AlBa2Ge3 [#25] | DFT-r2SCAN | Ba 5d PDOS at EF (states/eV/Ba atom): 0.51 | Al 3p PDOS at EF (states/eV/Al atom): 0.31 | Ge 4s PDOS at EF (states/eV/Ge atom): 0.10 | Ge 4p PDOS at EF (states/eV/Ge atom): 0.29
NiCo [#166] | DFT-r2SCAN | Co 3d PDOS at EF (states/eV/Co atom): 0.76 | Ni 3d PDOS at EF (states/eV/Ni atom): 0.88
YMg4Cu [Pmma] | DFT-r2SCAN | Y 4d PDOS at EF (states/eV/Y atom): 1.37 | Cu 3d PDOS at EF (states/eV/Cu atom): 0.047
Fe3CrZr2 [#194] | DFT-r2SCAN | Zr 4d PDOS at EF (states/eV/Zr atom): 0.73 | Cr 3d PDOS at EF (states/eV/Cr atom): 1.00 | Fe 3d PDOS at EF (states/eV/Fe atom): 0.54
In2IrRhMg4 [#187] | DFT-r2SCAN | Rh 4d PDOS at EF (states/eV/Rh atom): 0.55 | Ir 5d PDOS at EF (states/eV/Ir atom): 0.58 | In 5s PDOS at EF (states/eV/In atom): 0.077 | In 5p PDOS at EF (states/eV/In atom): 0.80
PtSr2Ba6 [#225] | DFT-r2SCAN | Ba 5d PDOS at EF (states/eV/Ba atom): 0.75 | Sr 4d PDOS at EF (states/eV/Sr atom): 0.76 | Pt 5d PDOS at EF (states/eV/Pt atom): 0.038
Co2U3Si7 [#65] | DFT-r2SCAN | U 6d PDOS at EF (states/eV/U atom): 0.25 | U 5f PDOS at EF (states/eV/U atom): 1.18 | Co 3d PDOS at EF (states/eV/Co atom): 0.39 | Si 3p PDOS at EF (states/eV/Si atom): 0.11
Ir9NiV2 [#123] | DFT-r2SCAN | V 3d PDOS at EF (states/eV/V atom): 0.80 | Ni 3d PDOS at EF (states/eV/Ni atom): 1.30 | Ir 5d PDOS at EF (states/eV/Ir atom): 0.72
La5Ru3Zn2 [I213] | DFT-r2SCAN | La 5d PDOS at EF (states/eV/La atom): 0.42 | La 4f PDOS at EF (states/eV/La atom): 0.052 | Ru 4d PDOS at EF (states/eV/Ru atom): 0.30 | Zn 3d PDOS at EF (states/eV/Zn atom): 0.007
InPd2Dy2 [#127] | DFT-r2SCAN | Dy 5d PDOS at EF (states/eV/Dy atom): 0.61 | Pd 4d PDOS at EF (states/eV/Pd atom): 0.12 | In 5s PDOS at EF (states/eV/In atom): 0.036 | In 5p PDOS at EF (states/eV/In atom): 0.59
ZnPtNiHf [#119] | DFT-r2SCAN | Hf 5d PDOS at EF (states/eV/Hf atom): 0.30 | Ni 3d PDOS at EF (states/eV/Ni atom): 0.47 | Pt 5d PDOS at EF (states/eV/Pt atom): 0.12 | Zn 3d PDOS at EF (states/eV/Zn atom): 0.007
Ru3Zr3Ge2Si [#189] | DFT-r2SCAN | Zr 4d PDOS at EF (states/eV/Zr atom): 0.49 | Ru 4d PDOS at EF (states/eV/Ru atom): 0.52 | Ge 4s PDOS at EF (states/eV/Ge atom): 0.009 | Ge 4p PDOS at EF (states/eV/Ge atom): 0.17 | Si 3p PDOS at EF (states/eV/Si atom): 0.21
CaCoPtGe2 [I-4m2] | DFT-r2SCAN | Ca 3d PDOS at EF (states/eV/Ca atom): 0.23 | Co 3d PDOS at EF (states/eV/Co atom): 0.56 | Pt 5d PDOS at EF (states/eV/Pt atom): 0.20 | Ge 4s PDOS at EF (states/eV/Ge atom): 0.031 | Ge 4p PDOS at EF (states/eV/Ge atom): 0.26
Pt5RuHf2 [#55] | DFT-r2SCAN | Hf 5d PDOS at EF (states/eV/Hf atom): 0.15 | Ru 4d PDOS at EF (states/eV/Ru atom): 1.31 | Pt 5d PDOS at EF (states/eV/Pt atom): 0.51
copper aluminate spinel | DFT-r2SCAN | Cu 3d PDOS at EF (states/eV/Cu atom): 0.28 | Al 3p PDOS at EF (states/eV/Al atom): 0.001 | O 2p PDOS at EF (states/eV/O atom): 0.046
Ga2IrNiLa [#119] | DFT-r2SCAN | La 5d PDOS at EF (states/eV/La atom): 0.99 | La 4f PDOS at EF (states/eV/La atom): 0.093 | Ni 3d PDOS at EF (states/eV/Ni atom): 0.53 | Ir 5d PDOS at EF (states/eV/Ir atom): 0.49 | Ga 4s PDOS at EF (states/eV/Ga atom): 0.043 | Ga 4p PDOS at EF (states/eV/Ga atom): 0.44
IrInSn2 [Cmcm] | DFT-r2SCAN | Ir 5d PDOS at EF (states/eV/Ir atom): 0.45 | In 5s PDOS at EF (states/eV/In atom): 0.10 | In 5p PDOS at EF (states/eV/In atom): 0.13 | Sn 5s PDOS at EF (states/eV/Sn atom): 0.14 | Sn 5p PDOS at EF (states/eV/Sn atom): 0.094
Sc4BiTe3 [#139] | r²SCAN+rVV10 | Bi 6s PDOS at EF (states/eV/Bi atom): 0.007 | Bi 6p PDOS at EF (states/eV/Bi atom): 0.099 | Sc 3d PDOS at EF (states/eV/Sc atom): 1.08 | Te 5s PDOS at EF (states/eV/Te atom): 0.005 | Te 5p PDOS at EF (states/eV/Te atom): 0.058
Sr2IrPdAl4 [Amm2] | DFT-r2SCAN | Sr 4d PDOS at EF (states/eV/Sr atom): 0.46 | Ir 5d PDOS at EF (states/eV/Ir atom): 0.43 | Pd 4d PDOS at EF (states/eV/Pd atom): 0.13 | Al 3p PDOS at EF (states/eV/Al atom): 0.42
MnCuK2Se4 [#70] | r²SCAN+rVV10 | Cu 3d PDOS at EF (states/eV/Cu atom): 0.082 | Mn 3d PDOS at EF (states/eV/Mn atom): 0.094 | Se 4p PDOS at EF (states/eV/Se atom): 0.078
AuInGa3 [P21/m] | DFT-r2SCAN | Au 5d PDOS at EF (states/eV/Au atom): 0.095 | In 5s PDOS at EF (states/eV/In atom): 0.10 | In 5p PDOS at EF (states/eV/In atom): 0.28 | Ga 4s PDOS at EF (states/eV/Ga atom): 0.11 | Ga 4p PDOS at EF (states/eV/Ga atom): 0.29
Pt7Ni5 [#2] | DFT-r2SCAN | Ni 3d PDOS at EF (states/eV/Ni atom): 1.11 | Pt 5d PDOS at EF (states/eV/Pt atom): 0.69
LaIr4Zn [P-6m2] | DFT-r2SCAN | La 5d PDOS at EF (states/eV/La atom): 0.22 | La 4f PDOS at EF (states/eV/La atom): 0.071 | Ir 5d PDOS at EF (states/eV/Ir atom): 0.91 | Zn 3d PDOS at EF (states/eV/Zn atom): 0.015
dititanium oxide (Ti2O) [#63] | DFT-r2SCAN | Ti 3d PDOS at EF (states/eV/Ti atom): 0.47 | O 2p PDOS at EF (states/eV/O atom): 0.036